Simulation summary

compound  system  functional  Bader charge of the reacting Sr atom at the transition state [e]  Bader charge of the reacting O atom at the transition state [e]  Bader charge of the reacting C atom at the transition state [e]  Bader charge of the reacting I atom at the transition state [e]
adsorbate-free, SrO-terminated (001) slab of tetragonal SrTiO3  etch step CF3I(g) → CF3 (on 1 O and 2 Sr) + I (on 2 Sr), with the surface's Ti-O, Sr-O and Sr-O parted (CF3I breaking its C-I bond), 1.21 nm² cell  r2SCAN+rVV10  1.61  -1.20  1.82  -0.25